Computed values

Compound; Symmetry; Functional; Remark; Result
ZrSn2S3Se3; No. 156; r2SCAN+D3(BJ); -; harmonic mean of the directional hole effective masses 0.289 m₀
ordered BaAcO2I0.5Br0.5; No. 38; r²SCAN; doubtful; harmonic mean of the directional hole effective masses 1.916 m₀
Pb5S2Se3; I4/mmm; r²SCAN; -; harmonic mean of the directional hole effective masses 0.143 m₀
B5N2P2As; No. 8; HISS; doubtful; harmonic mean of the directional hole effective masses 0.323 m₀
Ti2Pt2GeC; No. 160; EV93; -; harmonic mean of the directional hole effective masses 0.521 m₀
ordered In0.5Ga1.5SSe2; No. 1; PBEsol; doubtful; harmonic mean of the directional hole effective masses 1.091 m₀
MgZnSeTe; Cc; r²SCAN; -; "harmonic mean of the directional hole effective masses 0.437 m₀; maximum zone-centre phonon frequency ω_max of the modelled cell 287.9 1/cm; mixing enthalpy with respect to I-42d Zn2SeTe and I-42d Mg2SeTe 11.84 meV per atom"
RbLi2BiBrCl5; P1; r²SCAN; doubtful; harmonic mean of the directional hole effective masses 2.615 m₀